rhombohedral GaInAsP [R3m] / r²SCAN / net magnetic moment: 0.00 μB per atom
tetragonal GaBe₂CuSe₄ [I4̄2m] / HSE / computed least direct gap: 2.87 eV / computed band gap with spin-orbit coupling: 2.67 eV
hexagonal YGdO₂ [P6₃/mmc] / r²SCAN / volume: 18.3 Å³ per atom
trigonal Sc₂O [P3̄m1] / r²SCAN / shear modulus: 75 GPa / Young's modulus: 184 GPa
monoclinic NiMgGe₂O₆ [C2/c], (010) facet / r2SCAN+U / surface energy: 1.04 J/m²
trigonal K₂SeO₃ [P3̄] / r2SCAN+rVV10 / shear modulus: 14 GPa / Young's modulus: 37 GPa
nickeline (NiAs) [P63/mmc] / GGA-PBEsol / bulk modulus: 155 GPa
orthorhombic InMg₂SbN₄ [Pmn2₁], beryllium in an interstitial position / r²SCAN / volume that one added Be atom takes up: 15.3 Å³ / change of the cell's net moment with one Be atom added: 0.00 μB
rhombohedral Sn₃Sr₁₄As₁₂ [R3] / the study of doping limits (r2SCAN, against HSE06's band edges) / n-type doping limit below the conduction-band bottom: 0.51 eV / p-type doping limit above the valence-band top: -0.32 eV
rhombohedral CrSiTe₃ [R3̄] / r²SCAN / density: 5.23 g/cm³ / energy above competing phases: -45 meV/atom / cohesive energy: 3.33 eV/atom [lab value: density 5.621 g/cm³ (hexagonal, calculated from X-ray cell)]
orthorhombic perovskite NbKO₃, face: (1 0 0) / r2SCAN+rVV10 / surface energy of the lowest termination of (100): 1.29 J/m²
orthorhombic PaSr₂F₁₁ [Ibam] / r²SCAN / density: 3.83 g/cm³ / energy above competing phases: 68 meV/atom / cohesive energy: 4.91 eV/atom